DFT results

HgGaBr in P3m1, trigonal by r2SCAN+rVV10 => Hg 5d contribution to N(EF) in states per eV per Hg atom 0.00, Ga 4s contribution to N(EF) in states per eV per Ga atom 0.006, Ga 4p contribution to N(EF) in states per eV per Ga atom 0.015, Br 4p contribution to N(EF) in states per eV per Br atom 0.005